Relaxed structures from a DFT study of Fe on Ga's site next to Zn on Ga's site in Ga2O3 (C2/m)

They can include metastable forms and reference structures, such as a clean host or a free molecule. Learned potentials proposed many of the starting structures, and made any amorphous part.

A periodic cell (FeGa66O102Zn, charge +1, net moment 3 μB), relaxed in HSE06:
170
Lattice="-3.3664 -4.563 -11.2802 -1.3865 -12.168 5.6401 -10.8923 6.084 -5.6401" pbc="T T T"
Ga -13.56 1.521 -15.266
O -13.125 -4.552 -13.482
O -13.119 -1.523 -13.484
O -13.111 1.521 -13.49
Ga -10.191 0 -12.95
Ga -10.195 -3.038 -12.934
O -9.216 -4.563 -12.628
O -9.2 -1.516 -12.648
Ga -13.449 -6.071 -12.322
Ga -13.441 -3.037 -12.32
Ga -13.431 0 -12.334
O -11.532 0.007 -11.652
O -11.565 -6.056 -11.639
O -5.41 -4.564 -11.645
O -11.539 -3.039 -11.636
O -13.613 -7.593 -10.909
O -7.462 -6.088 -10.914
O -13.607 -4.55 -10.911
O -7.457 -3.041 -10.917
O -13.592 -1.515 -10.916
Ga -5.567 -6.089 -10.258
Ga -11.703 -10.65 -10.222
Ga -11.734 -7.596 -10.227
Ga -11.708 -4.564 -10.227
Ga -5.578 -3.057 -10.229
Ga -11.696 -1.526 -10.237
Ga -11.703 1.516 -10.243
O -9.879 -7.552 -9.905
O -3.659 -6.082 -9.906
O -9.778 -1.53 -9.904
O -9.772 1.527 -9.936
O -9.78 -4.574 -9.849
Zn -8.833 -9.117 -9.746
Ga -8.829 -6.126 -9.665
Ga -8.789 -3.049 -9.611
Ga -8.811 -0.003 -9.604
O -12.081 -12.178 -9.067
O -12.069 -9.116 -9.058
O -5.933 -7.608 -9.099
O -5.937 -4.582 -9.071
O -12.035 -3.044 -9.071
O -5.921 -1.534 -9.066
O -12.015 -0.004 -9.085
O -12.024 3.037 -9.089
O -12.077 -6.073 -9.049
O -8.336 -12.157 -7.842
O -8.402 -6.225 -7.785
O -8.333 -3.062 -7.83
O -8.339 0.001 -7.838
O -8.412 -8.932 -7.724
Ga -5.437 -7.602 -7.352
Ga -5.451 -13.686 -7.299
Ga -5.456 -10.64 -7.311
Ga -11.577 -9.135 -7.31
Ga -11.589 -6.068 -7.296
Ga -5.456 -4.567 -7.303
Ga -11.583 -3.042 -7.297
Ga -5.458 -1.528 -7.289
Ga -11.571 -0.007 -7.305
Ga -11.573 3.045 -7.311
O -4.478 -12.157 -7
O -10.568 -10.638 -7.015
O -4.482 -9.116 -6.997
O -10.527 -7.6 -6.972
O -4.474 -6.09 -7.004
O -10.576 -4.57 -7.006
O -4.473 -3.051 -7.006
O -10.582 -1.531 -7.011
O -10.588 1.52 -7.025
O -10.587 4.57 -7.025
Ga -8.676 -13.709 -6.701
Fe -8.688 -7.617 -6.666
Ga -2.547 -3.042 -6.698
Ga -8.679 -1.513 -6.681
Ga -8.684 1.525 -6.676
Ga -8.697 -10.708 -6.64
Ga -8.697 -4.525 -6.635
O -6.879 -7.594 -6.079
O -6.801 -13.678 -6.001
O -6.832 -10.591 -6.022
O -12.915 -9.114 -6.021
O -12.926 -6.098 -6.012
O -6.824 -4.605 -6.012
O -6.805 -1.534 -5.992
O -6.801 1.518 -5.998
O -8.845 -12.151 -5.261
O -8.863 -9.025 -5.298
O -8.863 -6.162 -5.307
O -2.698 -4.562 -5.294
O -8.852 -3.059 -5.255
O -2.714 -1.528 -5.279
O -8.851 -0.004 -5.269
O -8.851 3.038 -5.279
Ga -6.963 -12.191 -4.573
Ga -6.942 -9.143 -4.565
Ga -13.116 -7.603 -4.597
Ga -6.949 -6.061 -4.565
Ga -6.964 -3.024 -4.567
Ga -6.964 0.006 -4.579
Ga -6.955 3.044 -4.587
O -5.055 -15.213 -4.269
O -5.059 -12.159 -4.272
O -5.046 -9.118 -4.289
O -11.198 -7.597 -4.287
O -5.048 -6.093 -4.304
O -11.173 -4.564 -4.286
O -5.055 -3.051 -4.285
O -11.19 -1.517 -4.264
O -5.048 -0.008 -4.27
O -11.195 1.526 -4.273
Ga -4.071 -13.687 -3.982
Ga -4.056 -10.644 -3.98
Ga -10.228 -9.106 -3.96
Ga -4.043 -7.603 -3.982
Ga -10.218 -6.089 -3.967
Ga -4.053 -4.567 -4.013
Ga -10.209 -3.034 -3.962
Ga -4.064 -1.53 -3.983
Ga -10.205 0.007 -3.98
Ga -10.197 3.042 -3.985
O -7.275 -7.604 -3.456
O -7.317 -10.646 -3.44
O -7.316 -4.563 -3.432
O -7.302 -1.514 -3.419
O -7.295 1.524 -3.425
O -3.568 -4.573 -2.259
O -3.619 -13.686 -2.207
O -3.61 -10.643 -2.206
O -9.726 -9.122 -2.21
O -3.599 -7.604 -2.21
O -9.725 -6.082 -2.211
O -9.746 -3.034 -2.193
O -3.602 -1.531 -2.21
O -3.591 1.508 -2.209
Ga -6.848 -10.647 -1.653
Ga -6.836 -7.601 -1.656
Ga -6.845 -4.561 -1.643
Ga -6.84 -1.52 -1.641
O -5.862 -12.169 -1.377
O -5.855 -9.128 -1.387
O -5.849 -6.08 -1.39
O -11.988 -4.56 -1.372
O -5.849 -3.044 -1.38
Ga -3.943 -12.165 -1.052
Ga -3.921 -6.07 -1.06
Ga -3.918 -3.072 -1.071
Ga -3.934 -0.014 -1.051
Ga -3.937 -9.12 -1.045
Ga -10.067 -7.601 -1.037
Ga -10.073 -4.561 -1.039
O -2.037 -9.142 -0.368
O -8.189 -7.617 -0.372
O -2.017 -6.113 -0.374
O -8.196 -4.56 -0.36
O -2.018 -3.018 -0.383
O -4.028 -4.565 0.263
O -4.094 -10.659 0.359
O -4.094 -7.616 0.357
O -10.232 -6.081 0.363
Ga -2.209 -10.642 1.046
Ga -2.213 -7.599 1.041
Ga -2.215 -4.567 1.011
O -6.427 -9.137 1.376
O -6.478 -6.139 1.399
Ga -5.442 -10.656 1.655
Ga -5.448 -7.601 1.651
O -2.537 -12.164 2.201
O -2.535 -9.124 2.204
O -2.569 -6.07 2.202
Ga -2.083 -12.166 3.979

A periodic cell (FeGa66O102Zn, net moment 4 μB), relaxed in HSE06:
170
Lattice="-3.3664 -4.563 -11.2802 -1.3865 -12.168 5.6401 -10.8923 6.084 -5.6401" pbc="T T T"
Ga -13.574 1.521 -15.258
O -13.109 -4.559 -13.484
O -13.116 -1.514 -13.488
O -13.119 1.519 -13.482
Ga -10.2 -3.045 -12.933
Ga -10.2 -0.006 -12.941
O -9.21 -4.563 -12.653
O -9.21 -1.523 -12.648
Ga -13.435 -6.079 -12.319
Ga -13.435 -3.037 -12.327
Ga -13.443 0.001 -12.323
O -11.559 -6.083 -11.641
O -5.39 -4.539 -11.642
O -11.555 -3.022 -11.65
O -11.543 0.008 -11.646
O -7.399 -6.091 -10.992
O -13.608 -7.609 -10.91
O -13.597 -4.557 -10.915
O -7.462 -3.036 -10.908
O -13.6 -1.508 -10.917
Ga -11.719 -10.654 -10.229
Ga -11.72 -7.619 -10.22
Ga -5.589 -6.085 -10.247
Ga -11.7 -4.562 -10.22
Ga -5.581 -3.048 -10.23
Ga -11.702 -1.524 -10.233
Ga -11.704 1.52 -10.24
O -9.869 -7.69 -9.917
O -3.671 -6.083 -9.911
O -9.844 -4.524 -9.883
O -9.788 -1.519 -9.898
O -9.775 1.531 -9.927
Zn -8.831 -6.12 -9.686
Ga -8.827 -9.132 -9.644
Ga -8.818 -3.065 -9.611
Ga -8.802 0 -9.623
O -12.052 -12.178 -9.072
O -12.094 -9.15 -9.06
O -5.913 -7.607 -9.079
O -12.08 -6.092 -9.065
O -5.929 -4.571 -9.066
O -12.082 -3.03 -9.067
O -5.915 -1.516 -9.075
O -12.034 0.003 -9.078
O -12.032 3.039 -9.084
O -8.34 -12.192 -7.855
O -8.352 -9.133 -7.852
O -8.351 -3.076 -7.824
O -8.339 -0.005 -7.848
O -8.397 -6.246 -7.708
Ga -5.452 -13.686 -7.299
Ga -5.445 -10.643 -7.304
Ga -11.593 -9.142 -7.305
Ga -5.446 -7.602 -7.314
Ga -11.594 -6.085 -7.309
Ga -5.458 -4.561 -7.296
Ga -11.588 -3.047 -7.305
Ga -5.457 -1.519 -7.299
Ga -11.584 -0.008 -7.3
Ga -11.582 3.033 -7.306
O -4.463 -12.164 -7.004
O -10.588 -10.651 -7.016
O -4.466 -9.12 -7.002
O -10.586 -7.612 -6.994
O -4.472 -6.082 -7
O -10.596 -4.574 -7.001
O -4.472 -3.041 -7.009
O -10.595 -1.53 -7.009
O -10.589 1.512 -7.022
O -10.601 4.56 -7.02
Ga -8.685 -13.711 -6.682
Ga -8.675 -10.678 -6.721
Fe -8.694 -7.612 -6.667
Ga -2.552 -3.042 -6.69
Ga -8.682 -1.525 -6.691
Ga -8.683 1.518 -6.691
Ga -8.71 -4.546 -6.606
O -6.797 -13.678 -6.002
O -6.806 -10.626 -6.011
O -12.931 -9.125 -6.009
O -6.812 -7.607 -6.013
O -12.933 -6.088 -6.009
O -6.811 -4.582 -6
O -6.801 -1.528 -6
O -6.801 1.522 -6.009
O -8.845 -12.147 -5.284
O -8.858 -9.034 -5.322
O -2.708 -4.559 -5.274
O -8.852 -3.041 -5.252
O -2.71 -1.522 -5.286
O -8.848 -0.004 -5.277
O -8.854 3.039 -5.28
O -8.853 -6.058 -5.221
Ga -6.96 -12.169 -4.596
Ga -6.932 -9.122 -4.593
Ga -13.106 -7.602 -4.596
Ga -6.958 -6.066 -4.562
Ga -6.957 -3.031 -4.571
Ga -6.963 0 -4.586
Ga -6.961 3.037 -4.592
O -5.053 -15.207 -4.262
O -5.048 -12.159 -4.269
O -5.033 -9.122 -4.272
O -11.19 -7.593 -4.279
O -5.044 -6.083 -4.269
O -11.19 -4.552 -4.268
O -5.046 -3.046 -4.282
O -11.184 -1.515 -4.268
O -5.048 -0.004 -4.284
O -11.183 1.52 -4.27
Ga -4.063 -13.687 -3.98
Ga -4.043 -10.646 -3.98
Ga -10.206 -9.106 -3.982
Ga -4.044 -7.599 -3.978
Ga -10.218 -6.073 -3.952
Ga -4.053 -4.561 -3.978
Ga -10.205 -3.033 -3.962
Ga -4.059 -1.523 -3.995
Ga -10.193 0.004 -3.98
Ga -10.204 3.046 -3.985
O -7.312 -10.631 -3.449
O -7.284 -7.607 -3.437
O -7.288 -4.551 -3.417
O -7.294 -1.515 -3.422
O -7.296 1.52 -3.431
O -3.61 -13.688 -2.205
O -3.603 -10.644 -2.202
O -9.732 -9.123 -2.215
O -3.603 -7.599 -2.202
O -9.745 -6.087 -2.191
O -3.597 -4.559 -2.206
O -9.74 -3.04 -2.195
O -3.567 -1.523 -2.241
O -3.596 1.507 -2.202
Ga -6.845 -10.642 -1.667
Ga -6.839 -7.602 -1.653
Ga -6.837 -4.555 -1.635
Ga -6.837 -1.519 -1.639
O -5.857 -12.162 -1.381
O -5.852 -9.126 -1.376
O -5.852 -6.082 -1.365
O -11.986 -4.558 -1.373
O -5.842 -3.038 -1.376
Ga -3.938 -12.166 -1.05
Ga -3.934 -9.123 -1.047
Ga -10.079 -7.608 -1.036
Ga -3.934 -6.075 -1.045
Ga -10.078 -4.563 -1.035
Ga -3.92 -3.023 -1.049
Ga -3.924 -0.026 -1.041
O -2.04 -9.131 -0.366
O -8.187 -7.613 -0.363
O -2.038 -6.094 -0.367
O -8.202 -4.588 -0.365
O -2.02 -3.074 -0.371
O -4.097 -10.652 0.364
O -4.095 -7.613 0.361
O -10.247 -6.096 0.371
O -4.094 -4.576 0.362
Ga -2.21 -10.643 1.044
Ga -2.206 -7.603 1.044
Ga -2.206 -4.563 1.037
O -6.431 -9.14 1.367
O -6.437 -6.109 1.381
Ga -5.442 -10.658 1.664
Ga -5.442 -7.622 1.651
O -2.534 -12.164 2.201
O -2.541 -9.122 2.205
O -2.542 -6.083 2.204
Ga -2.081 -12.166 3.979

A periodic cell (FeGa66O102Zn, charge -1, net moment 5 μB), relaxed in HSE06:
170
Lattice="-3.3664 -4.563 -11.2802 -1.3865 -12.168 5.6401 -10.8923 6.084 -5.6401" pbc="T T T"
Ga -13.572 1.519 -15.262
O -13.107 -4.562 -13.492
O -13.122 -1.514 -13.492
O -13.118 1.519 -13.485
Ga -10.205 -3.046 -12.933
Ga -10.207 -0.003 -12.939
O -9.207 -4.561 -12.673
O -9.219 -1.522 -12.648
Ga -13.43 -6.085 -12.33
Ga -13.442 -3.038 -12.333
Ga -13.452 0.002 -12.325
O -11.561 -6.084 -11.658
O -11.569 -3.013 -11.663
O -5.385 -4.532 -11.649
O -11.557 0.006 -11.648
O -7.397 -6.083 -11
O -13.598 -7.61 -10.924
O -13.601 -4.555 -10.923
O -7.461 -3.032 -10.911
O -13.615 -1.507 -10.92
Ga -11.722 -10.654 -10.233
Ga -11.707 -7.612 -10.224
Ga -5.596 -6.083 -10.238
Ga -11.71 -4.555 -10.228
Ga -5.57 -3.041 -10.239
Ga -11.718 -1.519 -10.237
Ga -11.715 1.521 -10.239
O -9.859 -7.671 -9.926
O -3.67 -6.083 -9.919
O -9.862 -4.497 -9.939
O -9.806 -1.51 -9.906
O -9.801 1.518 -9.91
Ga -8.834 -9.125 -9.637
Zn -8.814 -6.08 -9.647
Ga -8.83 -3.055 -9.626
Ga -8.81 -0.001 -9.621
O -12.058 -12.179 -9.072
O -12.105 -9.15 -9.076
O -5.899 -7.608 -9.072
O -12.095 -6.081 -9.081
O -5.897 -4.555 -9.078
O -12.102 -3.02 -9.072
O -5.897 -1.515 -9.078
O -12.059 0.005 -9.078
O -12.043 3.041 -9.082
O -8.341 -9.157 -7.863
O -8.356 -12.178 -7.835
O -8.315 -6.059 -7.785
O -8.349 -3.032 -7.847
O -8.346 0.001 -7.846
Ga -5.447 -13.689 -7.3
Ga -5.447 -10.649 -7.3
Ga -11.611 -9.133 -7.314
Ga -5.453 -7.603 -7.294
Ga -11.598 -6.079 -7.321
Ga -5.465 -4.559 -7.299
Ga -11.597 -3.04 -7.311
Ga -5.452 -1.518 -7.301
Ga -11.595 -0.003 -7.304
Ga -11.587 3.034 -7.307
O -4.455 -12.169 -7.013
O -10.609 -10.646 -7.014
O -4.462 -9.127 -7.011
O -10.637 -7.609 -7.021
O -4.472 -6.077 -7.008
O -10.613 -4.559 -7.011
O -4.467 -3.04 -7.013
O -10.605 -1.522 -7.015
O -10.597 1.512 -7.019
O -10.604 4.557 -7.019
Ga -8.689 -13.7 -6.675
Ga -8.69 -10.649 -6.679
Fe -8.683 -7.581 -6.739
Ga -8.686 -4.561 -6.689
Ga -2.555 -3.043 -6.689
Ga -8.686 -1.524 -6.692
Ga -8.687 1.517 -6.687
O -6.789 -13.682 -6.004
O -6.788 -10.656 -6.004
O -12.945 -9.132 -6.006
O -6.762 -7.617 -5.969
O -12.937 -6.08 -6.008
O -6.787 -4.545 -5.985
O -6.795 -1.514 -6.005
O -6.797 1.522 -6.004
O -8.848 -12.171 -5.272
O -8.84 -9.163 -5.26
O -2.717 -4.559 -5.274
O -8.849 -3.035 -5.277
O -2.707 -1.518 -5.286
O -8.849 -0.002 -5.278
O -8.857 3.035 -5.276
O -8.842 -6.056 -5.23
Ga -6.949 -12.165 -4.596
Ga -6.957 -9.122 -4.592
Ga -13.094 -7.606 -4.6
Ga -6.966 -6.082 -4.581
Ga -6.957 -3.043 -4.588
Ga -6.959 -0.004 -4.59
Ga -6.962 3.037 -4.591
O -5.037 -15.203 -4.27
O -5.03 -12.166 -4.269
O -5.037 -9.128 -4.257
O -11.18 -7.611 -4.275
O -5.047 -6.079 -4.256
O -11.188 -4.563 -4.268
O -5.041 -3.037 -4.277
O -11.182 -1.525 -4.275
O -5.044 0.003 -4.282
O -11.184 1.515 -4.275
Ga -4.043 -13.688 -3.982
Ga -4.043 -10.644 -3.978
Ga -10.19 -9.132 -3.984
Ga -4.058 -7.6 -3.975
Ga -10.199 -6.086 -3.975
Ga -4.059 -4.557 -3.973
Ga -10.194 -3.046 -3.986
Ga -4.054 -1.517 -3.994
Ga -10.196 -0.003 -3.985
Ga -10.211 3.044 -3.987
O -7.28 -10.649 -3.431
O -7.294 -7.608 -3.42
O -7.287 -4.556 -3.421
O -7.292 -1.521 -3.431
O -7.297 1.518 -3.433
O -3.599 -13.689 -2.204
O -3.603 -10.643 -2.198
O -9.742 -9.13 -2.204
O -3.609 -7.597 -2.196
O -9.75 -6.093 -2.2
O -3.598 -4.554 -2.201
O -9.738 -3.045 -2.212
O -3.562 -1.518 -2.242
O -3.596 1.516 -2.2
Ga -6.834 -10.646 -1.656
Ga -6.838 -7.602 -1.649
Ga -6.835 -4.556 -1.646
Ga -6.833 -1.52 -1.647
O -5.847 -12.167 -1.368
O -5.851 -9.124 -1.358
O -5.851 -6.081 -1.359
O -11.981 -4.561 -1.377
O -5.839 -3.038 -1.383
Ga -3.932 -12.168 -1.046
Ga -3.937 -9.12 -1.04
Ga -10.08 -7.61 -1.043
Ga -3.937 -6.071 -1.038
Ga -10.071 -4.566 -1.049
Ga -3.922 -3.016 -1.042
Ga -3.922 -0.021 -1.04
O -2.046 -9.124 -0.364
O -8.189 -7.616 -0.361
O -2.043 -6.094 -0.366
O -8.2 -4.59 -0.376
O -2.021 -3.073 -0.368
O -4.098 -10.646 0.37
O -4.099 -7.608 0.374
O -10.248 -6.101 0.363
O -4.095 -4.574 0.366
Ga -2.205 -10.647 1.042
Ga -2.205 -7.606 1.044
Ga -2.21 -4.562 1.045
O -6.433 -9.132 1.377
O -6.445 -6.105 1.373
Ga -5.442 -10.65 1.669
Ga -5.445 -7.61 1.67
O -2.531 -12.169 2.199
O -2.54 -9.127 2.205
O -2.531 -6.089 2.204
Ga -2.077 -12.167 3.975

A periodic cell (FeGa66O102Zn, charge +1, net moment 3 μB), relaxed in DD-r2SCAN (26.5% exact exchange):
170
Lattice="-3.3153 -4.5262 -11.2031 -1.3831 -12.0698 5.6015 -10.7797 6.0349 -5.6015" pbc="T T T"
Ga -13.402 1.51 -15.16
O -12.971 -4.515 -13.391
O -12.967 -1.51 -13.392
O -12.958 1.51 -13.397
Ga -10.08 0 -12.862
Ga -10.083 -3.013 -12.847
O -9.091 -1.503 -12.566
O -9.107 -4.525 -12.546
Ga -13.3 -6.022 -12.238
Ga -13.292 -3.013 -12.235
Ga -13.283 0.001 -12.248
O -11.434 -6.007 -11.558
O -5.337 -4.526 -11.561
O -11.409 -3.014 -11.553
O -11.403 0.006 -11.568
O -13.47 -7.532 -10.84
O -7.376 -6.037 -10.844
O -13.463 -4.512 -10.841
O -7.372 -3.016 -10.847
O -13.448 -1.503 -10.844
Ga -11.579 -10.563 -10.152
Ga -11.607 -7.535 -10.159
Ga -5.5 -6.039 -10.188
Ga -11.581 -4.527 -10.16
Ga -5.511 -3.03 -10.159
Ga -11.571 -1.514 -10.167
Ga -11.578 1.504 -10.173
O -9.667 1.514 -9.865
O -9.771 -7.491 -9.833
O -3.611 -6.032 -9.835
O -9.675 -4.537 -9.781
O -9.673 -1.517 -9.835
Zn -8.723 -9.043 -9.658
Ga -8.725 -6.078 -9.596
Ga -8.687 -3.024 -9.547
Ga -8.705 -0.003 -9.541
O -11.962 -12.079 -9.005
O -11.952 -9.042 -8.997
O -5.87 -7.544 -9.037
O -11.958 -6.024 -8.99
O -5.875 -4.544 -9.007
O -11.915 -3.02 -9.009
O -5.859 -1.519 -9.005
O -11.896 -0.003 -9.022
O -11.903 3.013 -9.027
O -8.234 -12.061 -7.793
O -8.235 -3.037 -7.779
O -8.24 0.001 -7.786
O -8.299 -8.889 -7.674
O -8.293 -6.167 -7.736
Ga -5.398 -10.555 -7.258
Ga -11.464 -9.065 -7.262
Ga -5.375 -7.541 -7.305
Ga -11.475 -6.019 -7.25
Ga -5.398 -4.529 -7.252
Ga -11.457 -0.007 -7.255
Ga -11.459 3.02 -7.26
Ga -5.393 -13.576 -7.25
Ga -11.467 -3.018 -7.247
Ga -5.4 -1.514 -7.241
O -4.422 -12.059 -6.955
O -10.459 -10.553 -6.966
O -4.419 -6.04 -6.957
O -10.465 -4.535 -6.961
O -4.418 -3.025 -6.961
O -10.47 -1.519 -6.966
O -10.476 1.508 -6.979
O -10.475 4.533 -6.98
O -4.426 -9.043 -6.949
O -10.415 -7.54 -6.933
Ga -8.582 -13.596 -6.654
Ga -2.512 -3.017 -6.651
Ga -8.599 -10.618 -6.61
Fe -8.595 -7.559 -6.61
Ga -8.602 -4.488 -6.593
Ga -8.586 -1.5 -6.636
Ga -8.591 1.512 -6.63
O -6.725 -13.568 -5.957
O -6.753 -10.51 -5.97
O -12.782 -9.04 -5.976
O -6.798 -7.535 -6.034
O -12.792 -6.049 -5.968
O -6.748 -4.567 -5.964
O -6.726 1.506 -5.953
O -6.729 -1.52 -5.949
O -8.773 -8.951 -5.26
O -8.771 -6.107 -5.268
O -2.667 -4.525 -5.26
O -8.756 -12.052 -5.234
O -8.763 -3.033 -5.225
O -2.683 -1.515 -5.246
O -8.763 -0.003 -5.238
O -8.763 3.014 -5.247
Ga -12.987 -7.541 -4.566
Ga -6.885 3.021 -4.556
Ga -6.892 -12.091 -4.547
Ga -6.868 -9.073 -4.527
Ga -6.878 -6.006 -4.526
Ga -6.893 -2.998 -4.537
Ga -6.893 0.007 -4.549
O -4.992 -9.043 -4.256
O -11.086 -7.534 -4.259
O -4.995 -6.044 -4.272
O -11.064 -4.526 -4.254
O -5.003 -3.026 -4.252
O -5.003 -15.089 -4.236
O -5.007 -12.059 -4.239
O -11.081 -1.503 -4.232
O -4.997 -0.007 -4.238
O -11.087 1.515 -4.241
Ga -4.022 -13.575 -3.954
Ga -4.005 -10.558 -3.952
Ga -3.993 -7.54 -3.953
Ga -4.004 -4.529 -3.983
Ga -4.015 -1.517 -3.955
Ga -10.099 0.009 -3.953
Ga -10.09 3.018 -3.957
Ga -10.125 -9.033 -3.929
Ga -10.113 -6.037 -3.936
Ga -10.101 -3.008 -3.935
O -7.254 -10.561 -3.414
O -7.208 -7.542 -3.433
O -7.25 -4.522 -3.403
O -7.237 -1.501 -3.396
O -7.231 1.512 -3.402
O -3.574 -13.574 -2.192
O -3.564 -10.557 -2.191
O -9.623 -9.048 -2.194
O -3.554 -7.542 -2.194
O -9.623 -6.034 -2.195
O -3.524 -4.535 -2.242
O -9.643 -3.009 -2.18
O -3.556 -1.518 -2.195
O -3.546 1.498 -2.195
Ga -6.786 -10.561 -1.641
Ga -6.776 -7.539 -1.644
Ga -6.782 -4.522 -1.628
Ga -6.779 -1.506 -1.632
O -5.803 -12.071 -1.369
O -5.796 -9.054 -1.381
O -5.791 -6.031 -1.384
O -11.871 -4.524 -1.366
O -5.79 -3.017 -1.373
Ga -3.88 -3.045 -1.06
Ga -3.904 -12.067 -1.044
Ga -3.897 -9.046 -1.037
Ga -9.971 -7.539 -1.027
Ga -3.883 -6.02 -1.05
Ga -9.977 -4.523 -1.031
Ga -3.895 -0.012 -1.043
O -2.016 -9.068 -0.362
O -8.11 -7.556 -0.366
O -1.996 -6.063 -0.366
O -8.118 -4.523 -0.354
O -1.998 -2.993 -0.376
O -3.996 -4.527 0.261
O -4.06 -10.572 0.353
O -4.059 -7.554 0.351
O -10.141 -6.032 0.357
Ga -2.192 -10.555 1.038
Ga -2.197 -7.537 1.035
Ga -2.201 -4.529 1.005
O -6.373 -9.063 1.368
O -6.423 -6.089 1.392
Ga -5.389 -10.57 1.644
Ga -5.396 -7.538 1.638
O -2.524 -12.066 2.186
O -2.524 -9.05 2.189
O -2.558 -6.02 2.191
Ga -2.077 -12.068 3.952

A periodic cell (FeGa66O102Zn, net moment 4 μB), relaxed in DD-r2SCAN (26.5% exact exchange):
170
Lattice="-3.3153 -4.5262 -11.2031 -1.3831 -12.0698 5.6015 -10.7797 6.0349 -5.6015" pbc="T T T"
Ga -13.413 1.509 -15.153
O -12.953 -4.522 -13.392
O -12.961 -1.502 -13.396
O -12.962 1.508 -13.39
Ga -10.085 -0.002 -12.852
Ga -10.085 -3.019 -12.844
O -9.099 -4.525 -12.568
O -9.099 -1.508 -12.563
Ga -13.286 -6.031 -12.235
Ga -13.285 -3.012 -12.242
Ga -13.292 0.002 -12.238
O -11.428 -6.034 -11.559
O -5.316 -4.502 -11.557
O -11.424 -2.998 -11.566
O -11.411 0.009 -11.562
O -7.314 -6.041 -10.919
O -13.464 -7.547 -10.841
O -13.453 -4.52 -10.845
O -7.375 -3.011 -10.837
O -13.455 -1.496 -10.846
Ga -11.591 -10.566 -10.16
Ga -11.597 -7.555 -10.153
Ga -5.52 -6.036 -10.174
Ga -11.577 -4.524 -10.152
Ga -5.512 -3.023 -10.16
Ga -11.576 -1.512 -10.163
Ga -11.578 1.507 -10.169
O -9.67 1.515 -9.854
O -9.763 -7.627 -9.845
O -3.621 -6.033 -9.84
O -9.739 -4.486 -9.812
O -9.681 -1.507 -9.827
Ga -8.721 -9.055 -9.574
Zn -8.729 -6.069 -9.621
Ga -8.698 -0.002 -9.555
Ga -8.712 -3.04 -9.546
O -11.93 -12.077 -9.009
O -11.976 -9.074 -9.001
O -5.848 -7.546 -9.014
O -11.964 -6.04 -9.006
O -5.867 -4.534 -9.002
O -11.963 -3.004 -9.005
O -5.851 -1.504 -9.011
O -11.915 0.003 -9.014
O -11.91 3.014 -9.021
O -8.241 -12.088 -7.798
O -8.25 -9.052 -7.795
O -8.249 -3.047 -7.772
O -8.239 -0.004 -7.793
O -8.276 -6.169 -7.669
Ga -5.386 -10.558 -7.252
Ga -11.479 -9.063 -7.259
Ga -5.383 -7.54 -7.262
Ga -11.483 -6.03 -7.262
Ga -11.473 -3.02 -7.255
Ga -11.466 3.009 -7.256
Ga -5.392 -13.576 -7.248
Ga -5.398 -4.523 -7.244
Ga -5.397 -1.506 -7.248
Ga -11.469 -0.007 -7.25
O -4.407 -12.067 -6.959
O -10.475 -10.56 -6.97
O -4.408 -9.048 -6.956
O -10.48 -7.543 -6.958
O -4.414 -6.031 -6.954
O -10.484 -4.534 -6.956
O -4.414 -3.016 -6.962
O -10.481 -1.516 -6.963
O -10.476 1.5 -6.976
O -10.487 4.522 -6.974
Ga -8.582 -10.588 -6.667
Ga -8.59 -13.598 -6.635
Fe -8.6 -7.547 -6.614
Ga -8.615 -4.503 -6.567
Ga -2.514 -3.017 -6.643
Ga -8.587 -1.51 -6.643
Ga -8.588 1.506 -6.641
O -6.719 -13.568 -5.956
O -6.727 -10.54 -5.964
O -12.796 -9.05 -5.964
O -6.724 -7.543 -5.961
O -12.8 -6.037 -5.963
O -6.733 -4.542 -5.953
O -6.724 -1.515 -5.954
O -6.724 1.509 -5.961
O -8.765 -8.977 -5.278
O -2.678 -1.509 -5.252
O -8.755 -12.051 -5.249
O -8.764 -6.02 -5.2
O -2.675 -4.521 -5.241
O -8.762 -3.017 -5.221
O -8.757 -0.004 -5.243
O -8.764 3.014 -5.245
Ga -6.887 -12.071 -4.563
Ga -6.859 -9.05 -4.558
Ga -12.975 -7.542 -4.565
Ga -6.89 0 -4.554
Ga -6.889 3.013 -4.559
Ga -6.879 -6.02 -4.534
Ga -6.884 -3.007 -4.54
O -5 -15.084 -4.229
O -4.994 -12.061 -4.236
O -4.978 -9.048 -4.237
O -11.076 -7.537 -4.249
O -4.987 -6.033 -4.234
O -11.076 -4.518 -4.237
O -4.992 -3.021 -4.248
O -11.074 -1.503 -4.236
O -4.995 -0.003 -4.25
O -11.072 1.508 -4.237
Ga -4.012 -13.576 -3.951
Ga -3.992 -10.56 -3.95
Ga -10.097 -9.038 -3.95
Ga -4.009 -1.51 -3.965
Ga -10.085 0.004 -3.951
Ga -10.097 3.022 -3.956
Ga -3.992 -7.538 -3.948
Ga -10.11 -6.027 -3.928
Ga -4 -4.523 -3.948
Ga -10.097 -3.01 -3.935
O -7.242 -10.547 -3.421
O -7.218 -7.545 -3.412
O -7.224 -4.518 -3.395
O -7.227 -1.504 -3.398
O -7.229 1.509 -3.406
O -3.564 -13.576 -2.189
O -3.557 -10.558 -2.185
O -9.628 -9.05 -2.196
O -3.556 -7.538 -2.184
O -9.64 -6.04 -2.18
O -3.55 -4.522 -2.188
O -9.636 -3.017 -2.181
O -3.521 -1.51 -2.224
O -3.55 1.497 -2.186
Ga -6.782 -10.556 -1.652
Ga -6.776 -7.54 -1.642
Ga -6.775 -4.518 -1.626
Ga -6.773 -1.506 -1.628
O -5.797 -12.065 -1.371
O -5.792 -9.052 -1.367
O -5.793 -6.032 -1.358
O -11.869 -4.522 -1.366
O -5.783 -3.014 -1.369
Ga -3.899 -12.068 -1.04
Ga -3.895 -9.049 -1.037
Ga -9.98 -7.547 -1.027
Ga -3.894 -6.026 -1.035
Ga -9.98 -4.527 -1.029
Ga -3.88 -2.999 -1.039
Ga -3.884 -0.024 -1.033
O -2.019 -9.056 -0.358
O -8.106 -7.551 -0.355
O -2.017 -6.044 -0.359
O -8.122 -4.551 -0.36
O -1.998 -3.048 -0.363
O -4.062 -10.564 0.36
O -4.06 -7.55 0.358
O -10.154 -6.047 0.363
O -4.058 -4.538 0.358
Ga -2.192 -10.557 1.037
Ga -2.189 -7.541 1.038
Ga -2.188 -4.526 1.032
O -6.375 -9.064 1.363
O -6.38 -6.056 1.376
Ga -5.389 -7.558 1.644
Ga -5.389 -10.571 1.655
O -2.519 -12.067 2.187
O -2.528 -9.049 2.191
O -2.53 -6.033 2.192
Ga -2.073 -12.069 3.952
